DFT results

DFT (PBEsol) predicts that Sc2Ga2SiO8 [C2/m] has a cell volume per atom of 12 Å³/atom.

DFT (PBE) gives tetragonal Hf2SrBaO6 [P4/mmm, no. 123] (-1% equibiaxial strain in (001)) a cell volume per atom of 14 Å³/atom.

DFT (PBE) gives tetragonal Co6MoTi [P4/mmm, no. 123] a cell volume per atom of 11 Å³/atom.

DFT (PBEsol) predicts that BaPbFeBiO6 [F-43m] (spins ferromagnetic) has a cell volume per atom of 14 Å³/atom.

DFT (PBE) predicts that rhombohedral GaIn3As4 [R3m, no. 160] (uniaxial [0001] strain of +2.4%) has a cell volume per atom of 29 Å³/atom.

rev-vdW-DF2 predicts that Sn2PtSe6 [P-3m1] (at 4.5 GPa) has a cell volume per atom of 23 Å³/atom.

SevenNet-l3i5 (machine-learned potential) gives orthorhombic GaCuF4 [Cmmm, no. 65] a cell volume per atom of 13 Å³/atom.

SevenNet-l3i5 (machine-learned potential) gives orthorhombic TaHf2GeO8 [Pmm2, no. 25] a cell volume per atom of 11 Å³/atom.